{"formula": "beryllium telluride", "sg": "P42/mnm, tetragonal", "xc": "DFT-HSE06", "strong optical absorption onset E_onset at 10 μm⁻¹ [eV]": 4.347, "589 nm reflectivity [%]": 20.73, "real part of the complex refractive index at 589 nm": 2.672, "extinction coefficient κ (λ = 589 nm)": 0.000, "real part of the complex refractive index at 193 nm": 2.451, "extinction coefficient κ (λ = 193 nm)": 2.970, "lab value": "BeTe (F-43m): refractive index 2.65 (at 589 nm)"}
{"formula": "SnIrCa", "sg": "P4/nmm, tetragonal", "case": "under 6 GPa", "xc": "DFT-PBEsol", "average volume per atom [Å^3/atom]": 21}
{"formula": "InSnRbBr5Cl", "sg": "P1, triclinic", "xc": "HISS", "remark": "doubtful: the cell and its end members may not have kept one structure", "excess enthalpy over a mechanical mixture of P312 RbSnInCl6 and P312 RbSnInBr6 [meV atom⁻¹]": -3.488}
{"formula": "Ta2HgO6", "sg": "Imm2, orthorhombic", "xc": "DD-PBE0", "theoretical Eg (direct) [eV]": 3.374}
{"formula": "ZrZn2O4", "sg": "Fd-3m, cubic", "xc": "PET-MAD-S 1.6 (machine-learned potential)", "remark": "without LO-TO splitting", "highest optical phonon frequency at Γ [cm-1]": 761}
{"formula": "In2Bi2S5O", "sg": "P1, triclinic", "case": "-1.5% (010) biaxial strain", "xc": "DD-PBE0", "theoretical bandgap energy [eV]": 1.8}
{"formula": "AlYO2S", "sg": "P4mm, tetragonal", "xc": "DFT-r2SCAN", "lowest optical-branch frequency at the BZ center (negative for an imaginary mode) [cm-1]": 207.9}
{"formula": "W3Mg2O8", "sg": "P63mc, hexagonal", "xc": "DFT-r2SCAN", "remark": "doubtful: the cells may differ in a second way, such as a distortion that only some of them made, so their differences needn't come from the stated change; without LO-TO splitting", "highest optical phonon frequency at Γ [cm-1]": 855}
{"formula": "GaAlB2P4", "sg": "Amm2", "xc": "vdW-DF2", "lowest optical-branch frequency at the BZ center (negative for an imaginary mode) [cm-1]": 114.2}
{"formula": "In2CuIrMg4", "sg": "P-6m2, hexagonal", "xc": "r2SCAN+rVV10", "average volume per atom [Å^3/atom]": 19}
{"formula": "LuCsS2", "sg": "P63/mmc, hexagonal", "xc": "DFT-r2SCAN", "remark": "without LO-TO splitting", "highest optical phonon frequency at Γ [cm-1]": 289}
{"formula": "Pb4STe3", "sg": "C2/m, monoclinic", "xc": "optB88-vdW", "theoretical Eg (direct) [eV]": 0.844}